compound  case  theory  remark  result
HfO2(-111) (monoclinic, hydroxylated, 2.3 terminal OH nm⁻² + 2.3 bridging OH nm⁻²)  surface Hf atom (bonded to 6 O, and to O of the adsorbate; 1.6 Å below the adsorbate-free surface's top heavy atom) beside the adsorbed product of the step O-H* + Hf(MeCp)2Me(OMe) → O-Hf(MeCp)Me(OMe)* + MeCpH, adsorbed at a surface density of 0.76 × 10¹⁴ per cm²  HSE06 ΔSCF on r2SCAN+rVV10 geometries  its lab check passed, but had no case like this; the product may have lower forms; less sure for a transition metal in a compound  Hf 4f7/2 CLS relative to the substrate component 0.17 eV
Cl-terminated Si(100)-(2×1) (one Cl per dimer atom)  Hf atom (bonded to 4 F, and to 2 Cl of the surface) of intact adsorbed HfF4, adsorbed at a surface density of 0.85 × 10¹⁴ per cm²  HSE06 ΔSCF on r2SCAN+rVV10 geometries  not checked against measurements; at best metastable, as a reacted form is lower; less sure, as electrons probably drifted into a level that the hole pulls down; less sure for a transition metal in a compound  ΔE_B(Hf 4f7/2) relative to Hf bound to 4 F in HfF4(g) -2.26 eV